First-principles data

Calculations on NbPd3 (P63/mmc) with DFT (r2SCAN) yield a quadrupole coupling size (Pd) of 117 MHz and a highest NQR line (Pd) of 35.0 MHz.